hcp Ru (space group P63/mmc), (10-10) surface, 14.0 Å film
functional: PW91
work function: 4.9 eV
observed: work function 4.6 eV (single crystal, (10-10) face, recommended from several methods)

NbTaLiNaO$_{6}$ (space group C2)
functional: DFT-PBE
mean distance from Li to its 4 nearest neighbours: 2.051 Å
mean distance from Na to its 4 nearest neighbours: 2.387 Å

hexagonal perovskite rubidium nickel trichloride, $\mathrm{Va_{Rb}}^{0}$ defect, 30-atom cell
functional: DFT-PBEsol
net spin moment of the cell: 11 μB
largest spin moment on one atom: 1.279 μB

MoWSTe$_{3}$ (space group P3m1), $\mathrm{Ta_{Mo}}$ defect, 1 in 4
functional: rev-vdW-DF2
remark: doubtful: the moment doesn't fit the electron count, so bands are partly filled on this k-mesh
net spin moment of the cell: 0.585 μB
largest spin moment on one atom: 0.090 μB

Sc$_{2}$Ge$_{2}$Se$_{3}$S$_{2}$ (space group P-3m1)
functional: rVV10
energy of formation: -1.1 eV/atom

MgCdSTe(11-20) surface (space group P3m1), 4.3 Å film
functional: PBE+D3
remark: doubtful: it includes the strain energy of another functional's geometry
surface energy: 0.4 J/m2

Ga$_{3}$InAl$_{2}$Sb$_{6}$ (space group Cm)
functional: PET-MAD-S 1.6+D3(BJ) (machine-learned potential)
elastic Debye temperature: 239.7 K

InH$_{2}$F (space group P4/mmm), $\mathrm{S_{F}}$ defect, 1 in 8
functional: DFT-r2SCAN
substitution energy: 4.3 eV